Simulation summary

With PBEsol, we obtain for HfSc5Au8 (Cmmm) a volume per atom of 19 Å³/atom.
With PET-MAD-S 1.6 (machine-learned potential), we obtain for I_Se (site 2 of 3) in MgSn4Se5 (C2/m) (1 in 15) a substitution energy of 0.5 eV.
With HISS, we obtain for the (100) surface of Ag5Al6 (C2/m) (9.3 Å film) a WF of 4.1 eV.
With HSE06, we obtain for the (10-11) surface of ScInO (R-3m) (8.9 Å film) a theoretical energy band gap of 0.0 eV.